Computed values

Compound  Symmetry  Case  Theory  Remark  Result
Y2InN  Cmcm  (001) surface, 7.2 Å film  TM  -  density of states within about 0.2 eV of the Fermi level 0.632 states/eV per atom
Cs2NaTiF6  Fm-3m  -  DFT-LDA  -  density of states within about 0.2 eV of the Fermi level 0.819 states/eV per atom; spin polarisation near the Fermi level 100 %; largest spin moment on one atom 0.880 μB
Fe2Pd3Ni  C2/m  (100)-oriented surface, 7.9 Å thick  GGA-PBEsol  -  density of states within about 0.2 eV of the Fermi level 0.816 states/eV per atom; spin polarisation near the Fermi level -61.41 %; largest spin moment on one atom 3.276 μB
SrRhZn  -  (100) film, about 9 Å thick (on the ordered crystal's own axes), with Co for the outermost Rh  r²SCAN  doubtful  density of states within about 0.2 eV of the Fermi level 0.442 states/eV per atom
W7Ag  Cmmm  -  DFT-LDA  -  density of states within about 0.2 eV of the Fermi level 0.501 states/eV per atom
PdNi3GeSi  P3m1  (11-20) surface, 5.9 Å film  HSEsol  -  density of states within about 0.2 eV of the Fermi level 0.460 states/eV per atom
Sc2N  I41/amd  (001) surface, 4.7 Å film  DFT-LDA  -  density of states within about 0.2 eV of the Fermi level 1.027 states/eV per atom
Heusler ScPd2Al  Fm-3m  (110)-oriented surface, 8.9 Å thick  vdW-DF-cx  doubtful  density of states within about 0.2 eV of the Fermi level 0.570 states/eV per atom
Ti2InN  R-3m  (11-20) surface, 7.7 Å film  r²SCAN  -  density of states within about 0.2 eV of the Fermi level 0.646 states/eV per atom
MoIr2  I4_1/amd  (001)-oriented surface, 17.3 Å thick  r²SCAN  -  density of states within about 0.2 eV of the Fermi level 0.704 states/eV per atom
VNbO4  Cmm2  -  GAM  -  density of states within about 0.2 eV of the Fermi level 0.558 states/eV per atom; spin polarisation near the Fermi level 87.68 %; largest spin moment on one atom 1.659 μB
ScPdAuAg  I-4m2  (100)-oriented surface, 4.0 Å thick  GGA-PBEsol  doubtful  density of states within about 0.2 eV of the Fermi level 0.541 states/eV per atom